Compound	Case	Functional	Shortest bond from adsorbate Si to surface Rh [Å]	Shortest bond from adsorbate H to surface Rh [Å]	Longest Si-H bond length within the adsorbate [Å]	Si-Si bond length within the adsorbate [Å]
SiH3SiH2 adsorbed on Rh(211) precovered with 1.7 acac per nm²	1.78 nm² cell, acac: acetylacetonate	rev-vdW-DF2	2.33	1.69	1.75	2.35